## trirutile-type lithium hexafluorotitanate, -3% isotropic strain within the (001) plane
PET-MAD-S 1.6 (machine-learned potential) results
lowest zone-center optical phonon frequency (negative if imaginary): 48.65 cm^-1

## orthorhombic CuCo3 [Cmmm]
RPBE results
N(E) within ~0.2 eV of E_F: 1.203 states/eV per atom
average Fermi velocity: 2.566 10⁵ m/s
spin polarization near E_F: -73.09 %
highest spin moment of any atom: 1.724 μB

## B2 TaRu [Pm-3m]
DFT (PBEsol) results
remark: doubtful: the cell is unstable against strain in DFT
c11: 151.0 GPa
c12: 344.7 GPa
c44: 91.52 GPa

## tetragonal Ga2AlPAs2 [I-4m2], (100) biaxial strain, ε_∥ = -3.6%, ε_⊥ = 0
GW (G0W0 from PBE) results
calculated bandgap: 1.5 eV

## zinc-blende BP [F-43m]
SevenNet-l3i5 (machine-learned potential) results
formation energy per atom: -0.4 eV atom⁻¹
expt.: formation enthalpy = -115.5 kJ/mol, or -0.5985 eV/atom (cubic, 298 K)

## orthorhombic Ni2GeSi [Pmm2], +2% isotropic strain within the (001) plane
DFT (PBEsol) results
cell volume per atom: 12 Å3/atom

## monoclinic Ga4In2N3Sb3 [Cm]
DFT (r2SCAN) results
cell volume per atom: 20 Å3/atom

## Sc2CuS3Se [P-6m2], -0.75% uniaxial strain along [11-20]
PBE+D3(BJ) results
mean lateral strain ε_lat: 0.256 %

## WSeTe [P-3m1]
r²SCAN+rVV10 results
cell volume per atom: 23 Å3/atom

## CoSb2 [Pnnm], +1% uniaxial strain along [010]
PET-MAD-S 1.6 (machine-learned potential) results
cell volume per atom: 20 Å3/atom

## orthorhombic CuGaSSe [Pmm2], (001) biaxial strain, ε_∥ = +2%, ε_⊥ = 0
PET-OMAD-S+D3(BJ) (machine-learned potential) results
energy difference ΔE with respect to the unstrained lattice: 8.071 meV/atom
⟨σ_∥⟩ (tension positive): 3.208 GPa

## zirconium nitride chloride, isolated sheet, uniaxial ΔL/L_0 = +1.5% along the in-plane direction orthogonal to a shortest lattice vector
DFT-LDA results
conduction band minimum below the vacuum level: 5.1 eV

## Hf5O4N [R-3m], on the lattice of Hf5C4N
revTPSS results
calculated bandgap: 0.0 eV

## cubic V3WC4 [Pm-3m]
DFT (PBEsol) results
theoretical density: 8.699 g/cm3
average nearest-neighbor distance ⟨d_NN⟩: 2.094 Å
a: 4.188 Å
avg. NN distance at the V site (6 neighbors): 2.094 Å

## monoclinic WRuSi4 [C2/m]
DFT (PBE) results
remark: doubtful: it includes the strain energy of another functional's geometry
formation energy per atom: -0.3 eV atom⁻¹

## cubic K2TaAsO6 [Fm-3m]
DFT (PBEsol) results
remark: doubtful
direction-averaged hole mass m_h (harmonic mean): 1.335 m_e

## PtOS [Cmmm]
PET-OMAD-S (machine-learned potential) results
cell volume per atom: 14 Å3/atom

## monoclinic In6ClBr5 [C2/m]
SevenNet-l3i5 (machine-learned potential) results
cell volume per atom: 32 Å3/atom

## orthorhombic Cs2AgInBr3Cl3 [Cmcm]
DFT (r2SCAN) results
cell volume per atom: 32 Å3/atom

## TaNSe [P21/c]
DFT (PBE) results
N(E) within ~0.4 eV of E_F: 0.140 states/eV per atom

## monoclinic Al3PAs2 [Cm]
DFT (PBE) results
theoretical density: 3.205 g/cm3
average nearest-neighbor distance ⟨d_NN⟩: 2.424 Å
a: 6.925 Å
b: 11.99 Å
cell parameter along the c axis: 6.926 Å
β (conventional cell): 109.5 deg

## hexagonal Pd2Ge [P63/mmc]
DFT (PBE) results
a: 4.320 Å
cell parameter along the c axis: 5.694 Å
theoretical density: 10.30 g/cm3
average nearest-neighbor distance ⟨d_NN⟩: 2.612 Å
distance from palladium to the closest atom in its first coordination shell: 2.494 Å
d_max from Pd to its first coordination shell: 2.872 Å
expt.: Pd2Ge (Fe2P type, P-62m): density = 10.69 g/cm³ (X-ray density)

## rhombohedral K2ClBr [R-3m], (0001) biaxial strain, ε_∥ = -3%, ε_⊥ = 0
MACE-MPA-0+D3(BJ) (machine-learned potential) results
energy difference ΔE with respect to the unstrained lattice: 7.443 meV/atom
⟨σ_∥⟩ (tension positive): -1.276 GPa

## rhombohedral Ga6AlP3As4 [R3m], +2% isotropic strain within the (0001) plane
GFN1-xTB (tight binding) results
cell volume per atom: 24 Å3/atom